formula, symmetry, case, method, electron affinity [eV]
SnSb2Te4, R-3m, "2D sheet, 2 layers", rev-vdW-DF2, 4.51